According to HSE06 (partly with r2SCAN force constants) + T-matrix and Boltzmann transport, Gd_Si in zinc-blende SiC (q = -1, n_def = 1 × 10²⁰ cm⁻³, no scattering by free carriers) (remark: the same calculation in r2SCAN missed its lab check on dopants that give free carriers; the defect's scattering is probably a little low; from a small supercell, whose images affect the defect strongly) has a κ_lat at 300 K with the defect modeled as a pure force-constant perturbation of 247 W/m-K.